DFT results

crystal; symmetry; case; theory; result
(010) Al2BeCoTi2 surface; Cmcm; -; r2SCAN; γ_surf 2.0 J/m^2
ZnHgGe2O6; C2/c; -; r2SCAN; "density ρ 6.64 g/cm^3; energy relative to competing phases 33 meV/atom; cohesive energy of the solid 4.12 eV atom⁻¹"
CaRhO3; P21/m; -; r2SCAN; "elongation of the crystal's equilibrium form 1.19; flatness of the Wulff polyhedron 1.13; fractional area of the dominant set of symmetry-equivalent faces on the Wulff polyhedron 17 %; weighted surface energy of the Wulff shape 1.38 J/m^2; E_form (5 nm NP) -1.794 eV atom⁻¹; sphericity of the equilibrium crystal shape 0.94"
ZrAs2; Pnma; -; r2SCAN; bulk elastic modulus 117 GPa
(111) AuCuTi2Si2 surface; P-4m2; -; r2SCAN; γ_surf 1.4 J/m^2
CdMgSr3As2Se2; R3m; -; r2SCAN+rVV10; cell volume per atom 27 Å3/atom
TaO(BO3); Imma; (001) surface; r2SCAN+rVV10; γ_surf 0.7 J/m^2
AlZnPS; P3m1; Cu_Zn; the study of a defect (r2SCAN, against HSE06's band edges, with one trapped carrier's self-interaction removed); defect formation energy at mid-gap under the most favorable growth conditions 0.41 eV
Zr3BiCa23KO32; Amm2; -; r2SCAN0; cell volume per atom 15 Å3/atom
V3Zn4Mg24CuO32; Immm; -; r2SCAN+U; formation energy from the elements -2.7 eV atom⁻¹
TiHf6ScN10; C2/m; -; r2SCAN; formation energy from the elements -1.9 eV atom⁻¹
HfKON; P4/nmm; -; r2SCAN; cell volume per atom 17 Å3/atom
Zn2MnP2; P-3m1; H_i; r2SCAN; "effective volume of one added hydrogen atom 7.4 Å³; change in total magnetic moment of the cell on adding one H atom 0.12 Bohr magnetons"
ThAlF7; P212121; -; r2SCAN; "density ρ 5.22 g/cm^3; energy relative to competing phases 43 meV/atom; cohesive energy of the solid 5.89 eV atom⁻¹"
NaNi2GaO6; Pmm2; (010) surface, no spin; r2SCAN+U+rVV10; IP 6.6 eV
PtPd3CsTe2; Amm2; -; r2SCAN; net magnetic moment μ 0.0 μB per atom